Calculated properties

Ni5AlP2 [Immm] was studied in r2SCAN meta-GGA, where its 3d-projected local density of states at the Fermi level per eV per nickel atom equals 0.59, its 3p-projected local density of states at the Fermi level per eV per aluminum atom equals 0.25 and its 3p-projected local density of states at the Fermi level per eV per phosphorus atom equals 0.42.
Within r2SCAN meta-GGA, LaRuAl [Pnma] is found to have a 3p orbital population per Al atom (occupied states) of 1.9 and an occupied Al 3p band center relative to the Fermi level of -2.74 eV.
Within r2SCAN meta-GGA, RhPdZnSn [F-43m] is found to have a real part ε_1 of the complex permittivity for 633 nm light of -1.6 and an ε″(633 nm) of 8.0.
Within r²SCAN+rVV10, La3PtSe2 [Immm] is found to have a modulus of elasticity in shear of 28.2 GPa, a Young's modulus E of 74.7 GPa, a Poisson's ratio (μ) of 0.32, a D_calc of 7.50 g/cm3, an inverse volume compressibility of 70.5 GPa and an A_U of 0.40.
NbPd2Al3 [P4/mmm] was studied in r2SCAN meta-GGA (remark: metallic, and in good metals electrons carry most of the heat), where its Wiedemann–Franz estimate of the electron thermal conductivity in PBEsol at 300 K equals 39 W m-1 K-1, its K/G equals 2.51, its speed of longitudinal sound waves equals 5.96 km/s, its transverse wave speed c_T equals 3.04 km/s, its mean acoustic wave velocity equals 3.41 km/s, its θ_Debye equals 411 K and its minimal lattice thermal conductivity (k_min) equals 1.1 W m-1 K-1.
In the lab, Cu[B(OH)4]Cl (P4/n) shows a density of 2.8 g/cm³ (bandylite). Within r2SCAN meta-GGA, bandylite (Cu[B(OH)4]Cl) is found to have a modulus of elasticity in shear of 23.3 GPa, a Young's modulus E of 59.7 GPa, a Poisson's ratio (μ) of 0.28, a D_calc of 2.77 g/cm3, an inverse volume compressibility of 34.8 GPa and an A_U of 5.3.
Within r2SCAN meta-GGA, Ni3Pb2Se2 shandite is found to have an avg. Bader vol. (Ni) of 13.0 Å^3, an avg. Bader vol. (Pb) of 23.4 Å^3 and an avg. Bader vol. (Se) of 23.2 Å^3.
Cs2GaTiBr6 [Immm] was studied in HSE06 hybrid DFT, where its calculated bandgap energy equals 2.40 eV.